Calculated properties

With PBE+D4, we obtain for a (010) thin film of CdAs (cadmium arsenide) (about 8 Å thick, with Sb for the outermost As) an ionisation energy of 4.2 eV.
Calculations on the point defect Vac<sub>Cd</sub> (q = 0) in Mg<sub>2</sub>CdO<sub>3</sub> (magnesium cadmium oxide) (I4/mmm, no. 139) (30-atom cell) with rSCAN yield a net spin magnetisation per cell of 2 Bohr magnetons and a largest local magnetic moment (spin contribution) of 0.244 Bohr magnetons.